DFT results

Within r2SCAN+rVV10, the reaction Si-C + HBr → Si-Br + H-C of one molecule with one Si-C bond in Si32C16O48H32 model of organosilicate glass (SiCOH) in which one bridge in four is CH2 (at one 1.87 Å bond picked for a low product, with the attacked Si bonded to 2 O and 2 C, and the leaving C to 2 H and 2 Si at angles of 103°, 114° and 116° to the bond, with the molecule beside it, before it reacts) (remark: the glass is a bond-switching model) is found to have a Bader effective charge of the Si being attacked of 3.05 e, a net atomic charge of the leaving C from Bader analysis of -1.44 e, a Bader charge on the Br atom of the molecule of -0.22 e and a QTAIM charge of the transferred H atom of 0.22 e.

Within r2SCAN+rVV10, the reaction Si-O + H2S → Si-SH + H-O of one molecule with one Si-O bond in Si36O75H6 model of amorphous SiO2 with a 1:6 OH-to-Si ratio (at one 1.61 Å bond picked for a low product, with the attacked Si bonded to 4 O, and the leaving O to 2 Si at an angle of 141° to the bond, in the product) (remark: the glass is a bond-switching model) is found to have a Bader effective charge of the Si being attacked of 3.13 e, a net atomic charge of the leaving O from Bader analysis of -1.49 e, a Bader charge on the S atom of the molecule of -0.64 e and a QTAIM charge of the transferred H atom of 0.67 e.

The reaction Si-Si + HCl → Si-Cl + H-Si of one molecule with one Si-Si bond in a-SiOₓ (x = 1.5, Si44O66 model) (at one 2.33 Å bond picked as typical, with the attacked Si bonded to 3 O and 1 Si, and the leaving Si to 1 O and 3 Si at angles of 104°, 108° and 114° to the bond, at the transition state) was studied in r2SCAN+rVV10 (remark: the glass is a bond-switching model; other bonds change too), where its Bader effective charge of the Si being attacked equals 3.06 e, its net atomic charge of the leaving Si from Bader analysis equals 0.96 e, its Bader charge on the Cl atom of the molecule equals -0.59 e and its QTAIM charge of the transferred H atom equals -0.68 e.

The reaction Si-Si + HBr → Si-Br + H-Si of one molecule with one Si-Si bond in a-SiOₓ (x = 1.75, Si40O70 model) (at one 2.35 Å bond picked as typical, with the attacked Si bonded to 3 O and 1 Si, and the leaving Si to 3 O and 1 Si at angles of 106°, 109° and 117° to the bond, with the molecule beside it, before it reacts) was studied in r2SCAN+rVV10 (remark: the glass is a bond-switching model), where its Bader effective charge of the Si being attacked equals 2.50 e, its net atomic charge of the leaving Si from Bader analysis equals 2.48 e, its Bader charge on the Br atom of the molecule equals -0.15 e and its QTAIM charge of the transferred H atom equals 0.17 e.